Calculated properties

Formula	Functional	Remark	Point-defect segregation energy from bulk NiSi (negative if exothermic) [eV]
diffusion of the pair of substitutional B and a vacancy on Si sites along the (110) twin boundary in MnP-type NiSi	r2SCAN	not checked against measurements	-1.00